Calculations on a (11-20) slab of AgGeSc (P-6m2) (8.6 Å thick layer) with r²SCAN yield an electronic DOS in a window of about ±0.2 eV centered on the Fermi energy of 0.504 states/eV per atom.

With HSEsol, we obtain for a (11-20) slab of C<sub>2</sub>SSiTi<sub>4</sub> (P-6m2) (6.2 Å thick layer) an electronic DOS in a window of about ±0.2 eV centered on the Fermi energy of 0.407 states/eV per atom.

With HSE, we obtain for the (11-20) surface of PdCo2NiGe2 (P3m1) (6.0 Å film) an electronic DOS in a window of about ±0.2 eV centered on the Fermi energy of 0.253 states/eV per atom, a spin polarization ratio near the Fermi energy of -0.41 % and a max. atomic spin moment m<sub>s</sub> of 1.920 μ_B.

Calculations on a (11-20) slab of CGaTi<sub>2</sub> (R3m) (6.1 Å thick layer) with GGA-PBEsol yield an electronic DOS in a window of about ±0.2 eV centered on the Fermi energy of 0.841 states/eV per atom.

With GGA-PBEsol, we obtain for a (100) film of CaRuSn (about 9 Å thick (on the ordered crystal's own axes), with Sr for the outermost Ca) an electronic DOS in a window of about ±0.2 eV centered on the Fermi energy of 0.807 states/eV per atom.

Calculations on a (100) slab of Mo<sub>4</sub>NbW<sub>2</sub> (I4mm) (4.7 Å thick layer) with r²SCAN yield an electronic DOS in a window of about ±0.2 eV centered on the Fermi energy of 1.284 states/eV per atom.

With r²SCAN, we obtain for the (110) surface of WPt4 (I4/m) (4.4 Å film) an electronic DOS in a window of about ±0.2 eV centered on the Fermi energy of 1.000 states/eV per atom.

With optB86b-vdW, we obtain for a (11-20) slab of Bi<sub>2</sub>HgSn (R-3m) (6.6 Å thick layer) (remark: doubtful) an electronic DOS in a window of about ±0.2 eV centered on the Fermi energy of 0.496 states/eV per atom.

With HSE, we obtain for a (110) slab of AuNiPd<sub>2</sub> (P4/mmm) (3.9 Å thick layer) (remark: doubtful: the cells may be in different spin or electronic states, so their differences needn't come from the stated change) an electronic DOS in a window of about ±0.2 eV centered on the Fermi energy of 0.282 states/eV per atom and a spin polarization ratio near the Fermi energy of 5.46 %.

With r²SCAN, we obtain for a (100) slab of Nb<sub>6</sub>RhW (I4/mmm) (6.8 Å thick layer) an electronic DOS in a window of about ±0.2 eV centered on the Fermi energy of 1.034 states/eV per atom.

With r²SCAN, we obtain for a (110) slab of Hf<sub>2</sub>InZn (P4/mmm) (8.5 Å thick layer) an electronic DOS in a window of about ±0.2 eV centered on the Fermi energy of 0.938 states/eV per atom.

With HSE03, we obtain for a (101) film of YNi2Cu4 (about 8 Å thick (on the ordered crystal's own axes), with Au for the outermost Cu) an electronic DOS in a window of about ±0.2 eV centered on the Fermi energy of 0.407 states/eV per atom.

Calculations on a (001) slab of Al<sub>4</sub>Ge<sub>2</sub>RhY<sub>2</sub> (I4/mmm) (9.8 Å thick layer) with DFT-LDA yield an electronic DOS in a window of about ±0.2 eV centered on the Fermi energy of 0.634 states/eV per atom.

With DFT-LDA, we obtain for the (11-20) surface of Au3Zn (P-6m2) (4.4 Å film) an electronic DOS in a window of about ±0.2 eV centered on the Fermi energy of 0.346 states/eV per atom.

With HSE, we obtain for Rh<sub>3</sub>W (Pm-3m) an electronic DOS in a window of about ±0.2 eV centered on the Fermi energy of 0.522 states/eV per atom and a Fermi velocity averaged over the Fermi surface of 4.961 10⁵ m/s.

With r2SCAN+SOC, we obtain for a (001) slab of AsRh<sub>2</sub>Sb (P2<sub>1</sub>/c) (14.4 Å thick layer) an electronic DOS in a window of about ±0.2 eV centered on the Fermi energy of 0.608 states/eV per atom.

With r²SCAN, we obtain for a (100) slab of FeIr<sub>2</sub>Rh (I-4m2) (3.8 Å thick layer) an electronic DOS in a window of about ±0.2 eV centered on the Fermi energy of 1.086 states/eV per atom, a spin polarization ratio near the Fermi energy of -4.64 % and a max. atomic spin moment m<sub>s</sub> of 3.349 μ_B.

With HSEsol, we obtain for a (101) slab of Ir<sub>3</sub>V<sub>2</sub>Zn (P4/mmm) (10.7 Å thick layer) an electronic DOS in a window of about ±0.2 eV centered on the Fermi energy of 0.453 states/eV per atom.

With HSE, we obtain for a (11-20) slab of BiC<sub>2</sub>Y<sub>4</sub>Zn (P-6m2) (3.6 Å thick layer) an electronic DOS in a window of about ±0.2 eV centered on the Fermi energy of 0.360 states/eV per atom.

Calculations on CuHf<sub>4</sub>Pd (P4/mmm) with HSE yield an electronic DOS in a window of about ±0.2 eV centered on the Fermi energy of 0.524 states/eV per atom.

Calculations on a (100)-oriented film of C<sub>2</sub>NiSc (approximately 8 Å thick, with Fe on the outermost Ni sites) with r²SCAN yield an electronic DOS in a window of about ±0.2 eV centered on the Fermi energy of 0.399 states/eV per atom, a spin polarization ratio near the Fermi energy of -28.91 % and a max. atomic spin moment m<sub>s</sub> of 2.751 μ_B.

Calculations on the (111) surface of AuGa2 (Fm-3m) (3.5 Å film) with GGA-PBEsol yield an electronic DOS in a window of about ±0.2 eV centered on the Fermi energy of 0.376 states/eV per atom.

Calculations on a (100) slab of antiperovskite AsCr<sub>3</sub>N (10.5 Å thick layer) with r2SCAN+rVV10 (remark: doubtful: the cells may be in different spin or electronic states, so their differences needn't come from the stated change) yield an electronic DOS in a window of about ±0.2 eV centered on the Fermi energy of 0.389 states/eV per atom, a spin polarization ratio near the Fermi energy of 54.63 % and a max. atomic spin moment m<sub>s</sub> of 2.914 μ_B.

With DFT-LDA, we obtain for ScZn<sub>6</sub>Zr<sub>2</sub> (P6/mmm) an electronic DOS in a window of about ±0.2 eV centered on the Fermi energy of 0.734 states/eV per atom.

With GGA-PBEsol, we obtain for a (0001) slab of Co<sub>3</sub>V (P6<sub>3</sub>/mmc) (12.0 Å thick layer) (remark: doubtful) an electronic DOS in a window of about ±0.2 eV centered on the Fermi energy of 1.000 states/eV per atom, a spin polarization ratio near the Fermi energy of -29.45 % and a max. atomic spin moment m<sub>s</sub> of 1.186 μ_B.

With HSE, we obtain for BiRuSc<sub>2</sub> (P4/mmm) (remark: doubtful) an electronic DOS in a window of about ±0.2 eV centered on the Fermi energy of 0.202 states/eV per atom and a Fermi velocity averaged over the Fermi surface of 9.378 10⁵ m/s.

Calculations on a (010) slab of RuTi<sub>2</sub> (Cmcm) (6.6 Å thick layer) with BEEF-vdW yield an electronic DOS in a window of about ±0.2 eV centered on the Fermi energy of 1.489 states/eV per atom.

With BLYP, we obtain for a (100) slab of IrPtZnZr (I-4m2) (4.1 Å thick layer) an electronic DOS in a window of about ±0.2 eV centered on the Fermi energy of 0.574 states/eV per atom.

Calculations on a (010) slab of N<sub>3</sub>VZr<sub>2</sub> (Immm) (6.7 Å thick layer) with GGA-PBEsol yield an electronic DOS in a window of about ±0.2 eV centered on the Fermi energy of 0.499 states/eV per atom, a spin polarization ratio near the Fermi energy of -3.79 % and a max. atomic spin moment m<sub>s</sub> of 0.487 μ_B.

Calculations on a (0001) slab of In<sub>2</sub>Te (P-3m1) (11.0 Å thick layer) with MGGAC yield an electronic DOS in a window of about ±0.2 eV centered on the Fermi energy of 0.391 states/eV per atom.

Calculations on a (010) slab of RhSc<sub>3</sub> (Pnma) (12.6 Å thick layer) with r2SCAN+SOC yield an electronic DOS in a window of about ±0.2 eV centered on the Fermi energy of 1.188 states/eV per atom.

With MS1, we obtain for a (10-10) slab of AlInLa<sub>2</sub>Pd<sub>4</sub> (P-3m1) (11.7 Å thick layer) (remark: doubtful) an electronic DOS in a window of about ±0.2 eV centered on the Fermi energy of 0.563 states/eV per atom.